Simulation summary

| Crystal | Space group | System | Theory | Remark | Result |
|---|---|---|---|---|---|
| Ca2V2O7 | P-1 | +3% uniaxial strain along [010], other dimensions held | DFT (PBEsol) | - | lowest optical phonon at the zone centre (negative if imaginary) 69.19 cm⁻¹; mean electronic relative permittivity 4.013; long-wavelength refractive index (mean over directions) 2.003 |
| VCrO2 | R-3m | on the lattice of VMoO2 | SevenNet-l3i5 (machine-learned potential) | - | lowest optical phonon at the zone centre (negative if imaginary) -159.7 cm⁻¹ |
| AlBa2O6Ru | Fm-3m | - | HSE06 hybrid DFT | not the ground state | lowest optical phonon at the zone centre (negative if imaginary) 141.1 cm⁻¹ |
| In3V2 | C2/m | - | HSE12 | - | lowest optical phonon at the zone centre (negative if imaginary) 70.46 cm⁻¹ |